* BaMg2AuZn [I4mm], (100) surface, 6.7 Å film: r²SCAN mean nearest-neighbor separation 2.851 angstrom, film thickness (nucleus to nucleus) 4.440 angstrom, min. internuclear distance 2.612 angstrom